Simulation summary

Compound	Space group	Case	Functional	Remark	Result	observed
Cu2Ta3	Fmmm	-	DFT-r2SCAN	-	average volume per atom 15.6 Å³ per atom	-
Ag2CuMg	I-4m2	neutral vacant Mg site, 36-site supercell	DFT-HSE06	-	density of electronic states g(E) within roughly 0.4 eV on either side of the Fermi level 0.252 states/eV per atom	-
Cs2NbBr2I4	C2/m	(110) surface, 6.8 Å film	DFT-PBEsol	-	density of electronic states g(E) within roughly 0.2 eV on either side of the Fermi level 1.214 states/eV per atom	-
Pb4SSeTe2	P2/m	neutral Pb vacancy (next to 1 S, 2 Se and 3 Te), 32-atom cell, from the pure elements	MS1	doubtful: it includes the strain energy of another functional's geometry	ΔEf 2.13 eV	-
SSeTe2W2	P3m1	substitutional P on the Se site, 1 out of 4	rev-vdW-DF2	-	calculated energy gap between occupied and unoccupied states 0.000 eV	-
MoNi2Zn(110)	P4/mmm	9.3 Å thick film	DFT-PBEsol	-	density of electronic states g(E) within roughly 0.2 eV on either side of the Fermi level 0.761 states/eV per atom	-
Co2FePt	-	film, in (100) orientation,, roughly 7 Å in thickness, outermost Fe sites occupied by Ru	HISS	-	E_vac − EF 4.60 eV	-
S	P2_12_12_1	neutral monovacancy (site 2 of 4), 32-site supercell	RS-DDH	-	calculated largest Eg near the Fermi energy 3.111 eV; calculated energy gap between occupied and unoccupied states 3.111 eV	undoped S (orthorhombic, Fddd): band gap 2.6 eV
Ag2Al4CuIr(11-20)	P3m1	4.2 Å thick film	DFT (LDA)	-	E_vac − EF 4.51 eV	-
zinc-blende MgSe	F-43m	substitutional Rh on the Mg site, 12.5% Rh doping	MGGAC	doubtful	calculated largest Eg near the Fermi energy 1.346 eV	undoped MgSe (zincblende, F-43m): band gap 4.0 eV
O2V	C2/m	-	DFT-HSE06	-	largest atomic spin magnetic moment 0.909 Bohr magnetons	-
ordered Si1.5Ge0.5C3	Cm	-	DFT-PBEsol	-	ΔH_mix relative to Si2C3 (Cm) and Ge2C3 (Cm) -9.775 meV per atom	-
Cd2P4PbSn	I-4	-	DFT-PBEsol	-	Voigt–Reuss–Hill shear modulus 27.31 GPa; VRH-averaged elastic modulus E 71.24 GPa; maximum zone-centre vibrational frequency of the computational cell 327.8 cm^-1; ΔH_mix relative to CdSnP2 (I-42d) and CdPbP2 (I-42d) 0.721 meV per atom; isotropic Poisson ratio (VRH) 0.304; polycrystalline P-wave velocity 4.229 km s⁻¹	-
LaMgSn(100)	P4/nmm	18.4 Å thick film	HISS	-	E_vac − EF 3.47 eV	-
AgCuZn2	Imma	-	DFT-PBEsol	-	density of electronic states g(E) within roughly 0.4 eV on either side of the Fermi level 0.265 states/eV per atom; maximum zone-centre vibrational frequency of the computational cell 236.0 cm^-1	-
Au2MgY	P4/mmm	-	r2SCAN+SOC	-	average volume per atom 20.2 Å³ per atom	-
Lu4O12Zr3	P-1	neutral Zr-on-Lu antisite (site 1 of 2), 38-atom supercell, referenced to the pure elements	DFT (LDA)	doubtful: it includes the strain energy of another functional's geometry	ΔEf 2.00 eV	-
ordered Ga0.5Al0.5Sb	Pca2_1	-	DFT-PBEsol	without LO-TO splitting	highest Γ-point phonon frequency 290 cm^-1	-
In3Mg3Rh	P6_3/mmc	substitutional Zn on the In site, 1 out of 12	optPBE-vdW	-	density of electronic states g(E) within roughly 0.4 eV on either side of the Fermi level 0.395 states/eV per atom	-
Fe2Mn3Si3	P6_3/mcm	substitutional Cd on the Mn site, 1 out of 12	DFT-PBEsol	-	density of electronic states g(E) within roughly 0.4 eV on either side of the Fermi level 0.966 states/eV per atom; spin polarization near the Fermi level -13.06 %; total magnetic moment per cell 25.18 Bohr magnetons; largest atomic spin magnetic moment 2.452 Bohr magnetons	-
Co3NiO8	R-3m	isolated sheet, thickness 1 layer	DFT-r2SCAN	doubtful: the cells may be in different spin or electronic states, so their differences needn't come from the stated change	largest atomic spin magnetic moment 0.933 Bohr magnetons	-
BrCl2RbSr	P4/mbm	-	DFT-PBEsol	-	electron band mass 0.39 m_e	-
Si8Ti3V	C2	-	DFT-r2SCAN	-	density of electronic states g(E) within roughly 0.4 eV on either side of the Fermi level 0.344 states/eV per atom	-
MnO4Pd	P2_1/c	neutral Mn-on-Pd antisite, 36-site supercell	DFT-HSE06	-	calculated largest Eg near the Fermi energy 1.336 eV; calculated energy gap between occupied and unoccupied states 1.336 eV; total magnetic moment per cell 3 Bohr magnetons; largest atomic spin magnetic moment 2.924 Bohr magnetons	-
Rb2LiTiCl6	P-3m1	-	SOGGA	-	largest atomic spin magnetic moment 0.851 Bohr magnetons	-
AgNO3(001)	P2_12_12	5.1 Å thick film	DFT (LDA)	-	ionization potential (IP) 7.05 eV	-
AsCdPSn	I2_12_12_1	substitutional Se on the As site, 1 out of 8	PET-OMat-S (machine-learned potential)	-	substitution energy -0.41 eV	-
CHf2In MAX phase	P6_3/mmc	neutral vacant C site, 32-atom supercell, referenced to the pure elements	PET-MAD-S 1.6 (machine-learned potential)	-	ΔEf 3.56 eV	-
Sc8As3PSe4	R-3m	S substituting for Se (site 1 of 2), 1 in 8	r2SCAN+SOC	-	density of electronic states g(E) within roughly 0.4 eV on either side of the Fermi level 0.407 states/eV per atom	-
SrHgSn	Cmc21	Zr substituting for Sr, 1 in 8	DFT-PBEsol	-	density of electronic states g(E) within roughly 0.4 eV on either side of the Fermi level 0.388 states/eV per atom	-
4H-CSi	-	substitutional Ag on the Si site (site 1 of 2), 1 out of 16	DFT (LDA)	doubtful	total magnetic moment per cell 1 Bohr magnetons	-
C5Ta2W3	P-6m2	neutral C interstitial, 40-atom supercell, referenced to the pure elements	DFT-PBEsol	-	ΔEf -0.09 eV	-